Formula & Space group & System & Theory & Remark & Lowest optical phonon at the zone centre (negative if imaginary) [cm⁻¹] \\
\hline
tetragonal hafnium zirconium nitride HfZrN$_{2}$ & P4/mmm & biaxial ε$_{∥}$ = -1%, (001) plane & PBEsol & - & 180.1 \\
orthorhombic SrFeOS & Pmmm & - & PET-OMat-S (machine-learned potential) & doubtful: it relaxed to a cell whose proportions differ from the given one's by over 8% & -149.2 \\
1T-HfS2 & P-3m1 & - & PBE+D3(BJ) & - & 152.5 \\
hexagonal Sn & P6$_{3}$/mmc & - & LDA & - & 27.44 \\